Computed values

CuPt-ordered AlGaAs₂ by r²SCAN -> largest longitudinal piezoelectric stress coefficient 0.18 C/m², largest longitudinal piezoelectric strain coefficient 1.5 pC/N, largest longitudinal piezoelectric voltage coefficient 14.6 mV m/N, largest piezoelectric shear coefficient 2.7 pC/N, hydrostatic piezoelectric coefficient 0.0 pC/N, largest coupling of a longitudinal thickness vibration 0.2 %